With SG4, we obtain for niobium(IV) sulfide (NbS<sub>2</sub>) (R3m) (remark: doubtful: it includes the strain energy of another functional's geometry) a formation energy per atom of -1.08 eV/atom. Measurements on NbS2 (phase not stated) find a formation enthalpy of -356 kJ/mol (298.15 K).
Calculations on TaNbGa (I4mm) with HSE06 (remark: doubtful: it includes the strain energy of another functional's geometry) yield a formation energy per atom of -0.22 eV/atom.
Calculations on Sr<sub>2</sub>FeCuO<sub>4</sub> (Amm2) (1 + 1 superlattice) with PBEsol yield a formation energy per atom of -1.86 eV/atom.
With PBEsol, we obtain for Ta<sub>4</sub>VWMn<sub>2</sub> (P4/mmm) (2 + 2 superlattice) a formation energy per atom of -0.14 eV/atom.